Computed values

Crystal; Symmetry; Functional; Lowest zone-center optical phonon frequency (negative if imaginary) [1/cm]
K2TiTeO6; Fm-3m, #225; SevenNet-0 (machine-learned potential); 150.3